Simulation summary

## a-InGaZnO4 at a low density of 4.75 g/cm³, O atom (neighbours Ga at 1.82 Å (which has 4 O), Zn at 1.98 Å (4 O), In at 2.15 Å (3 O); 3.28 Å from the defect) at an O vacancy holding one H (charge 0; as H on metal; the missing O was bonded to 1 Ga and 2 Zn; nearest metals Ga at 1.7 Å, Zn at 2.8 Å, Zn at 2.8 Å, In at 3.0 Å and In at 3.6 Å)
LAK on r2SCAN geometries results
remark: not checked against measurements; a learned potential made the glass; this form is never the stable one in HSE06
Fermi contact coupling A_iso of ¹⁷O: -61.7 MHz
principal ¹⁷O hyperfine coupling constant of smallest magnitude: -48.0 MHz
¹⁷O hyperfine coupling Ayy (intermediate-magnitude principal value): -48.3 MHz
¹⁷O hyperfine coupling Azz (largest-magnitude principal value): -88.7 MHz

## copper [Fm-3m, no. 225], Be_Cu defect
r²SCAN results
Be Bader charge: 1.27 e
atomic magnetic moment of beryllium: 0 μB
nearest Be–Cu separation: 2.49 angstrom

## indium zinc oxide (amorphous, 1 In per 5 Zn), Zn atom (bonded to 4 O at 1.88 to 2.17 Å) (the higher in coupling of 2 such), defect-free, quenched sample 4
HSE06 on r2SCAN geometries results
remark: such values missed their lab check; a learned potential made the glass
⁶⁷Zn NQCC (C_Q): 41.6 MHz

## aqueous conversion of [Ti(C2H8O7P2)(OH)2(H2O)2]²⁺ (octahedral, singlet, ligand bound by 2 phosphoryl O, protonated at alcohol O and phosphoryl O ×4) to [Ti(C2H7O7P2)(OH)(H2O)3]²⁺ (octahedral, singlet, ligand bound by 2 phosphoryl O, protonated at alcohol O and phosphoryl O ×3), balanced by liquid water; ligand, in any protonation state: 1-hydroxyethane-1,1-diphosphonate
LC-ωPBE-D3(BJ)/SMD//B3LYP-D4 with no outer waters results
remark: not checked against measurements
ΔG⦵ at 25 °C: -10.2 kJ/mol